Simulation summary

1. Co5BSi2 (I4/mcm): PBEsol+DMFT largest local d moment surviving at long times in the paramagnet 0.599 μB, max. d-shell μ_inst 1.456 μB, mass enhancement m*/m 1.747
2. CuCd6InO8 (P-42m), neutral O vacancy (next to 3 Cd and 1 Cu), 32-atom cell: PBEsol+DMFT largest local d moment surviving at long times in the paramagnet 0.000 μB, max. d-shell μ_inst 0.138 μB